| formula | case | theory | remark | ΔEel(separated reactants → product complex) [kJ mol⁻¹] |
|---|---|---|---|---|
| splitting of the SiH-Si surface dimer at its Si-Si bond by OH⁻ dissolved in water, on a nine-atom Si(100) cage with added H termination that models silicon | with 3 extra explicit water molecules and 1 M etchant, via an associative route | ωB97M-V/SMD//B3LYP-D4 | this method missed its lab check | -120.0 |
| Si cluster model SiH2(OH)-SiH(SiH3)2 undergoing Si-Si oxidation by aqueous peroxyacetic acid | extra explicit H2O: 3, etchant: 1 mol/L, reaction type: multistep oxidation | ωB97M-V/SMD//B3LYP-D4 | this method missed its lab check | -564.3 |
| aqueous cleavage of the Si-O bond of Si(OH)3-OSi(OH)3 (a cluster model of SiO2) by water (helped by acetic acid) | with 3 extra explicit water molecules and 1 M etchant, via an associative route | ωB97M-V/SMD//B3LYP-D4 | this method missed its lab check | -47.0 |
| the aqueous cleavage of the Si-Ge bond of SiH(GeH3)F-GeH3 (a cluster model of SiGe) by HF | 3 further explicit waters, etchant at 1 mol/L, associative path | ωB97M-V/SMD//B3LYP-D4 | this method missed its lab check | -116.9 |
| H3O⁺-assisted cleavage of the Si–O bond by HF in water for the Si(OH)F2-OSiH3 cluster model of SiO2 | associative mechanism, 3 additional explicit waters, preformed etchant complex at 1 mol/L | ωB97M-V/SMD//B3LYP-D4 | this method missed its lab check | -49.8 |
| aqueous-phase Ge–H scission of Ge(OH)3-H by the OH⁻ ion | with 3 extra explicit water molecules and 1 M etchant, via an associative route | ωB97M-V/SMD//B3LYP-D4 | this method missed its lab check | -62.7 |
| NH4⁺-assisted Ga–N cleavage by aqueous HF2⁻ in the Ga(OH)2(H2O)-NHGa(OH)2(H2O) model of GaN | extra explicit H2O: 3, etchant: 1 mol/L, preassociated, pathway: metal binds incoming ligand first | ωB97M-V/SMD//B3LYP-D4 | this method missed its lab check; includes the metal's uptake of water; the metal may hold too few waters; forms with a further bridge, which can be much lower, were left out | -107.1 |
| the aqueous cleavage of the Si-O bond of Si(OSiH3)(OH)2-OSiH3 (a cluster model of SiO2) by H3PO4 with H3O⁺ | 3 further explicit waters, etchant at 1 mol/L, its parts already together, associative path | ωB97M-V/SMD//B3LYP-D4 | this method missed its lab check | -36.1 |
| H3PO4-assisted hydrolysis of the Si–N bond in the silicon nitride cluster model Si(OH)3-NH2 in aqueous solution | with 3 extra explicit water molecules and 1 M etchant, via an associative route | ωB97M-V/SMD//B3LYP-D4 | this method missed its lab check | -135.2 |
| attack of HF2⁻ on Si(OH)3-OGa(OH)2(H2O) (a cluster representing gallium silicate) that breaks the Si–O bond in water | with 3 extra explicit water molecules and 1 M etchant, via an associative route | ωB97M-V/SMD//B3LYP-D4 | this method missed its lab check; includes the metal's uptake of water; the metal may hold too few waters; forms with a further bridge, which can be much lower, were left out | -94.7 |
| the aqueous cleavage of the B-N bond of B(OH)2-NHSiH3 (a cluster model of SiBN) by acid hydrolysis with H3O⁺ | 3 further explicit waters, etchant at 1 mol/L, associative path | ωB97M-V/SMD//B3LYP-D4 | this method missed its lab check | -85.2 |
| aqueous Ga-Sb scission with HF as the etching species (GaCl2(H2O)-SbH2 cluster for GaSb) | 3 added explicit waters, c(etchant) = 1 mol/L, via initial addition of the new group to the metal | ωB97M-V/SMD//B3LYP-D4 | this method missed its lab check; includes the metal's uptake of water; the metal may hold too few waters | -45.6 |
| Ge-Si bond oxidation by H2O2 + H3O⁺ (aqueous, Ge(SiH3)(OH)2-SiH3 cluster as a model for SiGe) | multi-step oxidation pathway, 3 extra explicit waters, 1 mol L⁻¹ pre-associated etchant | ωB97M-V/SMD//B3LYP-D4 | this method missed its lab check | -512.8 |
| aqueous cleavage of the B-O bond of B(OH)2-OPO(OH)2 (a cluster model of borophosphosilicate glass) by acid hydrolysis with H3O⁺ | with 3 extra explicit water molecules and 1 M etchant, via an associative route | ωB97M-V/SMD//B3LYP-D4 | this method missed its lab check; probably too high, as the hydronium must stay beside the bond | -67.2 |
| wet-etch reaction in which aqueous OH⁻ breaks the Si-Si bond of silicon modeled as a SiH2(OH)-SiF3 cluster | with 3 extra explicit water molecules and 1 M etchant, via an associative route | ωB97M-V/SMD//B3LYP-D4 | this method missed its lab check | -179.8 |
| scission of the Si-N bond of Si(OH)3-NHSiF3 (a Si3N4 model cluster) by OH⁻ in aqueous solution | with 3 extra explicit water molecules and 1 M etchant, via an associative route | ωB97M-V/SMD//B3LYP-D4 | this method missed its lab check | -114.7 |
| the aqueous cleavage of the Ge-O bond of GeCl(OH)2-OGeH3 (a cluster model of GeO2) by HF with H3O⁺ | 3 further explicit waters, etchant at 1 mol/L, its parts already together, associative path | ωB97M-V/SMD//B3LYP-D4 | this method missed its lab check | -54.5 |
| the aqueous cleavage of the Si-N bond of Si(OH)2F-NHSiH3 (a cluster model of silicon nitride) by HF2⁻ | 3 further explicit waters, etchant at 1 mol/L, associative path | ωB97M-V/SMD//B3LYP-D4 | this method missed its lab check | -116.2 |
| Si-N bond-breaking reaction in wet etching of silicon nitride by aqueous H3PO4 plus H3O⁺ (cluster model Si(NH2)2F-NHSiH3) | associative mechanism, 3 additional explicit waters, preformed etchant complex at 1 mol/L | ωB97M-V/SMD//B3LYP-D4 | this method missed its lab check | -208.4 |
| the aqueous cleavage of the Si-N bond of Si(NH2)3-NHSiH3 (a cluster model of silicon nitride) by OH⁻ | 3 further explicit waters, etchant at 1 mol/L, associative path | ωB97M-V/SMD//B3LYP-D4 | this method missed its lab check | -86.5 |
| aqueous cleavage of the B-O bond of B(OH)2-OSi(OH)3 (a cluster model of borosilicate glass) by water (helped by NH4⁺) | with 3 extra explicit water molecules and 1 M etchant, via an associative route | ωB97M-V/SMD//B3LYP-D4 | this method missed its lab check | -56.5 |
| the aqueous cleavage of the Si-O bond of Si(OSiH3)F2-OSiH3 (a cluster model of SiO2) by HF with H3O⁺ | 3 further explicit waters, etchant at 1 mol/L, its parts already together, associative path | ωB97M-V/SMD//B3LYP-D4 | this method missed its lab check | -35.3 |
| Si(NH2)2F-NHSiH3 + H2O reaction in aqueous solution (Si–N cleavage, silicon nitride cluster model) | extra explicit H2O: 6, medium: pure water, mechanism: associative | ωB97M-V/SMD//B3LYP-D4 | this method missed its lab check | -125.9 |
| the aqueous cleavage of the Si-Si bond of Si(SiH3)(OH)2-SiH3 (a cluster model of silicon) by HF2⁻ | 3 further explicit waters, etchant at 1 mol/L, associative path | ωB97M-V/SMD//B3LYP-D4 | this method missed its lab check | -169.1 |